## bare monoclinic HfO2(001), surface Hf atom (bonded to 6 O; 0.9 Å below the adsorbate-free surface's top heavy atom) beside reacted SiHMe3 (split into C3H9Si (on Hf and O) and H (on Hf)), coverage 0.95 per nm²
r²SCAN ΔSCF on r²SCAN+rVV10 geometries results
remark: its lab check passed, but had no case like this; the surface is metastable, as it has a lower form; its calibration, in a metal, may not carry over; other products may be lower; less sure for a transition metal in a compound
core-level Hf 4f7/2 binding energy (from the vacuum level of the adsorbate-free surface, calibrated to one measured line): 22.07 eV